Calculated properties

| Compound | Case | Functional | Ground-state spin multiplicity |
|---|---|---|---|
| gaseous Ru(NMe2)2 | name: bis(dimethylamido)ruthenium | ωB97M-V//ωB97X-D3(BJ) | 3 |